DFT (r2SCAN) predicts that monoclinic P21/c ZrO₂ co-doped with Sc (3.12%) and V (3.12%) on the cation sublattice (stress-free, one quasi-random Zr30ScVO64 cell) (remark: not checked against measurements) has an energy above the polar orthorhombic phase (Pca2_1) of -45.6 meV per formula unit.

DFT (r2SCAN) predicts that one added atom of titanium in Ti₅Si₃ [P6₃/mcm, no. 193] (having taken the site of one Si, which it pushed off) has a ΔV_rel, 192-site supercell of 18.1 Å3 and a distance from the point-defect atom to the closest titanium atom of 2.66 angstrom.